Calculated properties

With r²SCAN, we obtain for an O atom (bonded to 5 In; to 4 In without the defect; 3.71 Å from the defect) at an O vacancy holding one H (charge +1; as H on metal; the missing O was bonded to 4 In; nearest metals In at 2.0 Å, In at 2.5 Å, In at 2.6 Å, In at 3.0 Å and In at 3.7 Å) in amorphous In2O3 (remark: such values missed their lab check; a learned potential made the glass; the sign means little, as η is near 1) a ¹⁷O QCC (C_Q) of 1.86 MHz and an asymmetry ηQ of the quadrupole coupling tensor of 0.98. Calculations on an O atom (bonded to 2 In and 2 Zn; 3.10 Å from the defect) at interstitial H (charge +1; as a hydroxyl; nearest metals Zn at 2.4 Å, In at 2.6 Å, Ga at 2.6 Å, In at 2.7 Å and In at 2.8 Å) in amorphous In-Ga-Zn oxide (In:Ga:Zn = 10:1:1) with r²SCAN (remark: such values missed their lab check; a learned potential made the glass) yield a ¹⁷O QCC (C_Q) of 2.93 MHz and an asymmetry ηQ of the quadrupole coupling tensor of 0.39. Calculations on an O atom (bonded to 1 In and 2 Ga; 3.07 Å from the defect) (the higher in coupling of 2 such) at an O vacancy (charge 0; the missing O was bonded to 1 Ga and 2 Zn; nearest metals Ga at 1.4 Å, Zn at 1.8 Å, Ga at 2.9 Å, Zn at 3.1 Å and Ga at 3.8 Å) in amorphous InGaZnO4 of low density (5.53 g/cm³) with HSE06 on r2SCAN geometries (remark: such values missed their lab check; a learned potential made the glass) yield a ¹⁷O QCC (C_Q) of 6.01 MHz. With r2SCAN with semicore states, we obtain for an O atom (bonded to 2 In, 1 Ga and 1 Zn at 1.88 to 2.29 Å) in non-crystalline In–Ga–Zn oxide with [In]:[Ga]:[Zn] = 2:1:2 (defect-free quenched configuration #4) (remark: such values missed their lab check; a learned potential made the glass) a ¹⁷O QCC (C_Q) of 2.33 MHz. With HSE06 on r2SCAN geometries, we obtain for an O atom (bonded to 2 In, 1 Ga and 1 Zn at 1.97 to 2.23 Å) in non-crystalline In–Ga–Zn oxide with [In]:[Ga]:[Zn] = 4:1:1 (defect-free quenched configuration #4) (remark: such values missed their lab check; a learned potential made the glass) a ¹⁷O QCC (C_Q) of -2.40 MHz. With HSE06 on r2SCAN geometries, we obtain for an O atom (bonded to 3 In and 1 Ga; 2.67 Å from the defect) at an O vacancy (charge 0; the missing O was bonded to 1 In, 1 Ga and 1 Zn; nearest metals In at 1.9 Å, Zn at 2.0 Å, Ga at 2.0 Å, Zn at 3.2 Å and Zn at 3.3 Å) in non-crystalline In–Ga–Zn oxide with [In]:[Ga]:[Zn] = 1:1:4 (remark: such values missed their lab check; a learned potential made the glass; it may ionize in a larger cell) a ¹⁷O QCC (C_Q) of -3.49 MHz. Calculations on an O atom (bonded to 1 Ga and 2 Zn; 3.14 Å from the defect) at interstitial H (charge -1; as H on metal; nearest metals Zn at 1.7 Å, In at 1.8 Å, Ga at 2.8 Å, In at 3.2 Å and Zn at 3.2 Å) in amorphous In-Ga-Zn oxide (In:Ga:Zn = 1:3:2) with HSE06 on r2SCAN geometries (remark: such values missed their lab check; a learned potential made the glass; the structure isn't a minimum in HSE06; usually not the lowest form at this charge) yield a ¹⁷O QCC (C_Q) of 5.02 MHz. Calculations on an O atom (bonded to 4 In at 2.07 to 2.60 Å) in amorphous ternary oxide containing indium and gallium in a mole ratio of 3 to 1 (defect-free quenched configuration #1) with r²SCAN (remark: such values missed their lab check; a learned potential made the glass) yield a ¹⁷O QCC (C_Q) of 4.01 MHz and an asymmetry ηQ of the quadrupole coupling tensor of 0.19. With HSE06 on r2SCAN geometries, we obtain for an O atom (bonded to 2 Ga and 2 Zn; to 2 Ga and 1 Zn without the defect; 2.77 Å from the defect) at interstitial H (charge -1; as a hydroxyl; nearest metals Ga at 2.4 Å, Zn at 2.4 Å, Ga at 2.7 Å, Ga at 2.8 Å and Ga at 2.8 Å) in amorphous ternary oxide containing gallium and zinc in a mole ratio of 1 to 1 (remark: such values missed their lab check; a learned potential made the glass; metals trap two of the electrons, and in HSE06 such forms are almost never as stable as charge +1; includes a lasting rearrangement of the glass) a ¹⁷O QCC (C_Q) of 2.85 MHz. With HSE06 on r2SCAN geometries, we obtain for an O atom (bonded to 1 In and 2 Zn; 3.13 Å from the defect) at interstitial H (charge -1; as H on metal; nearest metals Zn at 1.7 Å, Zn at 1.7 Å, Zn at 2.7 Å, In at 2.9 Å and Zn at 3.0 Å) in amorphous In-Ga-Zn oxide (In:Ga:Zn = 1:1:2) (remark: such values missed their lab check; a learned potential made the glass; usually not the lowest form at this charge) a ¹⁷O QCC (C_Q) of 5.15 MHz. With r2SCAN with semicore states, we obtain for an O atom (bonded to 2 In and 2 Zn at 2.02 to 2.14 Å) in non-crystalline In–Ga–Zn oxide with [In]:[Ga]:[Zn] = 4:2:3 (defect-free quenched configuration #6) (remark: such values missed their lab check; a learned potential made the glass) a ¹⁷O QCC (C_Q) of -2.73 MHz. Calculations on an O atom (bonded to 2 In and 2 Ga at 1.87 to 2.28 Å) in non-crystalline In–Ga–Zn oxide with [In]:[Ga]:[Zn] = 2:2:1 (defect-free quenched configuration #8) with r²SCAN (remark: such values missed their lab check; a learned potential made the glass) yield a ¹⁷O QCC (C_Q) of 2.54 MHz and an asymmetry ηQ of the quadrupole coupling tensor of 0.54. Calculations on an O atom (bonded to 2 Ga and 1 Zn; to 1 In, 2 Ga and 1 Zn without the defect; 2.54 Å from the defect) at interstitial H (charge -1; as a hydroxyl; nearest metals Zn at 2.5 Å, Zn at 2.5 Å, Zn at 2.6 Å, In at 2.7 Å and In at 2.7 Å) in non-crystalline In–Ga–Zn oxide with [In]:[Ga]:[Zn] = 2:1:3 with r²SCAN (remark: such values missed their lab check; a learned potential made the glass; metals trap two of the electrons, and in HSE06 such forms are almost never as stable as charge +1; includes a lasting rearrangement of the glass) yield a ¹⁷O QCC (C_Q) of 4.22 MHz and an asymmetry ηQ of the quadrupole coupling tensor of 0.34. With HSE06 on r2SCAN geometries, we obtain for an O atom (bonded to 2 In and 1 Ga; 2.26 Å from the defect) at an O vacancy (charge +2; the missing O was bonded to 1 In and 2 Ga; nearest metals Ga at 2.3 Å, In at 2.5 Å, Ga at 2.6 Å, In at 3.1 Å and In at 3.6 Å) in amorphous In-Ga-Zn oxide (In:Ga:Zn = 2:1:1) (remark: such values missed their lab check; a learned potential made the glass) a ¹⁷O QCC (C_Q) of 5.84 MHz. Calculations on an O atom (bonded to 3 Ga; 3.32 Å from the defect) at an O vacancy holding one H (charge -1; as H on metal; the missing O was bonded to 3 Ga; nearest metals Ga at 1.5 Å, Ga at 1.7 Å, Ga at 2.2 Å, Ga at 2.9 Å and Ga at 3.4 Å) in amorphous Ga2O3 with r²SCAN (remark: such values missed their lab check; a learned potential made the glass; metals trap two of the electrons, and in HSE06 such forms are almost never as stable as charge +1; includes a lasting rearrangement of the glass) yield a ¹⁷O QCC (C_Q) of 5.75 MHz and an asymmetry ηQ of the quadrupole coupling tensor of 0.47. Calculations on an O atom (bonded to 1 In and 2 Ga; 3.53 Å from the defect) at an O vacancy (charge 0; the missing O was bonded to 1 In and 2 Ga; nearest metals Ga at 1.3 Å, Ga at 1.7 Å, In at 2.5 Å, Ga at 3.1 Å and Ga at 3.4 Å) in amorphous In-Ga-Zn oxide (In:Ga:Zn = 1:4:1) with r²SCAN (remark: such values missed their lab check; a learned potential made the glass) yield a ¹⁷O QCC (C_Q) of 3.47 MHz and an asymmetry ηQ of the quadrupole coupling tensor of 0.65.